Simulation summary

NH₂/NH-terminated β-Si₃N₄(101̄0) with 4.5 NH₂ nm⁻² and 4.5 NH nm⁻², surface N atom (bonded to 2 H and Si, and to Si of the adsorbate; donating an H bond to N; level with the adsorbate-free surface's top heavy atom; one of 2 alike) beside intact adsorbed SiCl4, coverage 0.76 per nm² | HSE06 ΔSCF on r²SCAN+rVV10 geometries (remark: its lab check passed, but had no case like this) | core-level N 1s binding energy (from the vacuum level of the adsorbate-free surface, calibrated to one measured line): 403.40 eV | core-level N 1s binding-energy shift (relative to the substrate's own line): 2.00 eV
aminated m-HfO₂(001) (3.8 μ-NH₂ nm⁻², 3.8 μ-OH nm⁻²), N atom (bonded to 2 C, and to Hf of the surface) of intact adsorbed pyridine, coverage 0.95 per nm² | HSE06 ΔSCF on r²SCAN+rVV10 geometries (remark: its lab check passed, but had no case like this; the surface is metastable, as it has a lower form) | core-level N 1s binding energy (from the vacuum level of the adsorbate-free surface, calibrated to one measured line): 404.51 eV
α-cristobalite SiO2(101) with 4.9 single silanols per nm², N atom (in a molecule with no bond to the surface; bonded to 2 H and N; accepting an H bond from O, donating an H bond to O) of intact adsorbed Me2NNH2, coverage 0.61 per nm² | PBEsol ΔSCF on r²SCAN+rVV10 geometries (remark: its lab check passed, but had no case like this) | core-level N 1s binding energy (from the vacuum level of the adsorbate-free surface, calibrated to one measured line): 406.38 eV